First-principles data

Within rev-vdW-DF2, MoI on the (111) surface of molybdenum is found to have a net Bader charge on the adsorbate of -0.49 e, a work function change on adsorption (one adsorbate per 1.2 nm²) of -0.04 eV and a highest harmonic wavenumber of the adsorbate of 209 cm-1.

V_Ge in α-quartz GeO₂ (charge -2, atom: Ge with 5 O at 1.80 to 1.91 Å and 1 Ge at 2.70 Å, 1.9 Å from the defect) was studied in r2SCAN meta-GGA, where its Bader charge of Ge (ground state) equals 2.50 e and its change in the Bader charge of Ge (from the perfect crystal) equals -0.02 e.